indium gallium oxide (amorphous, 2 In per 1 Ga), In atom (bonded to 5 O; 3.12 Å from the defect) at an O vacancy holding two H (charge 0; as two H on metals; the missing O was bonded to 4 In; nearest metals In at 2.2 Å, In at 2.2 Å, In at 2.3 Å, In at 2.4 Å and Ga at 3.7 Å) by r²SCAN (remark: not checked against measurements; a learned potential made the glass; with the core hole its sign may differ) -> initial-state In 1s binding-energy shift (relative to its element's mean in the defect-free film) -0.29 eV, initial-state In 1s binding-energy shift (relative to the same atom without the defect) 0.08 eV
amorphous 3:1:2 indium-gallium-zinc oxide, In atom (bonded to 5 O and 1 H; to 5 O without the defect; 1.95 Å from the defect) at interstitial H (charge -1; as H on metal; nearest metals In at 1.9 Å, In at 2.0 Å, Zn at 2.3 Å, Zn at 2.8 Å and In at 3.2 Å) by r²SCAN (remark: not checked against measurements; a learned potential made the glass; usually not the lowest form at this charge; without the cell's charged background, about 0.2 eV higher per unit of positive charge; with the core hole its sign may differ) -> initial-state In 1s binding-energy shift (relative to its element's mean in the defect-free film) -0.01 eV, initial-state In 1s binding-energy shift (relative to the same atom without the defect) -0.41 eV
indium zinc oxide (amorphous, 2 In per 1 Zn), In atom (bonded to 6 O; 3.93 Å from the defect) at an O vacancy (charge +2; the missing O was bonded to 4 In; nearest metals In at 2.4 Å, In at 2.4 Å, In at 2.7 Å, In at 2.9 Å and Zn at 3.6 Å) by r²SCAN (remark: not checked against measurements; a learned potential made the glass; without the cell's charged background, about 0.2 eV higher per unit of positive charge; with the core hole its sign may differ) -> initial-state In 1s binding-energy shift (relative to its element's mean in the defect-free film) 0.35 eV, initial-state In 1s binding-energy shift (relative to the same atom without the defect) 0.00 eV
amorphous In-Zn oxide (In:Zn = 1:2), In atom (bonded to 6 O; 2.60 Å from the defect) at an O vacancy holding two H (charge +2; as one H on metal and a hydroxyl; the missing O was bonded to 2 In and 2 Zn; nearest metals In at 2.1 Å, Zn at 2.1 Å, Zn at 2.4 Å, In at 2.8 Å and Zn at 3.0 Å) by r²SCAN (remark: not checked against measurements; a learned potential made the glass; without the cell's charged background, about 0.2 eV higher per unit of positive charge; with the core hole its sign may differ) -> initial-state In 1s binding-energy shift (relative to its element's mean in the defect-free film) -0.01 eV, initial-state In 1s binding-energy shift (relative to the same atom without the defect) 0.05 eV
glassy In2O3, In atom (bonded to 6 O; 3.95 Å from the defect) at an O vacancy holding two H (charge 0; as two H on metals; the missing O was bonded to 4 In; nearest metals In at 2.1 Å, In at 2.2 Å, In at 2.4 Å, In at 2.9 Å and In at 3.9 Å) by r²SCAN (remark: not checked against measurements; a learned potential made the glass; with the core hole its sign may differ) -> initial-state In 1s binding-energy shift (relative to its element's mean in the defect-free film) -0.41 eV, initial-state In 1s binding-energy shift (relative to the same atom without the defect) 0.16 eV